Relaxed structures from a DFT study of the reaction Al(CH3)2Cl* → Al(CH3)Cl* + CH3* on Al/Rh-terminated RhAl(110) precovered with 5.9 Cl per nm²

They can include metastable forms and reference structures, such as a clean host or a free molecule. Learned potentials proposed many of the starting structures, and made any amorphous part.

A slab (Al32Cl6Rh32), relaxed in rev-vdW-DF2 with the first 32 atoms held:
70
Lattice="10.3569 0 0 -3.4523 9.7646 0 0 0 25" pbc="T T F"
Rh 0.863 1.221 6
Al 3.452 1.221 6
Rh 6.042 1.221 6
Al 8.631 1.221 6
Al 0 3.662 6
Rh 2.589 3.662 6
Al 5.178 3.662 6
Rh 7.768 3.662 6
Rh -0.863 6.103 6
Al 1.726 6.103 6
Rh 4.315 6.103 6
Al 6.905 6.103 6
Al -1.726 8.544 6
Rh 0.863 8.544 6
Al 3.452 8.544 6
Rh 6.042 8.544 6
Al 0 0 8.114
Rh 2.589 0 8.114
Al 5.178 0 8.114
Rh 7.768 0 8.114
Rh -0.863 2.441 8.114
Al 1.726 2.441 8.114
Rh 4.315 2.441 8.114
Al 6.905 2.441 8.114
Al -1.726 4.882 8.114
Rh 0.863 4.882 8.114
Al 3.452 4.882 8.114
Rh 6.042 4.882 8.114
Rh -2.589 7.324 8.114
Al 0 7.324 8.114
Rh 2.589 7.324 8.114
Al 5.179 7.324 8.114
Rh 0.86 1.219 10.192
Al 3.446 1.213 10.244
Rh 6.049 1.202 10.189
Al 8.639 1.224 10.227
Al 0.003 3.666 10.208
Rh 2.599 3.655 10.224
Al 5.176 3.658 10.221
Rh 7.756 3.671 10.207
Rh -0.847 6.091 10.192
Al 1.741 6.114 10.222
Rh 4.304 6.114 10.202
Al 6.895 6.106 10.225
Al -1.726 8.542 10.212
Rh 6.031 8.544 10.221
Rh 0.849 8.556 10.232
Al 3.448 8.556 10.23
Rh 7.735 0.083 12.228
Rh -0.772 2.445 12.203
Rh 4.353 2.411 12.227
Rh 6.09 4.845 12.233
Rh 0.821 4.933 12.194
Rh 2.667 7.33 12.221
Rh 7.76 7.335 12.184
Rh -0.952 9.764 12.264
Al 1.762 2.417 12.434
Al 6.908 2.458 12.387
Al 3.468 4.896 12.404
Al 0.034 7.282 12.413
Al 5.127 0.022 12.513
Al 10.34 0.009 12.463
Al 8.626 4.892 12.481
Al 5.188 7.306 12.513
Cl 2.141 4.097 14.29
Cl -1.11 8.128 14.279
Cl 8.791 3.543 14.388
Cl 5.457 5.946 14.419
Cl 2.2 8.558 14.407
Cl 5.672 9.536 14.401
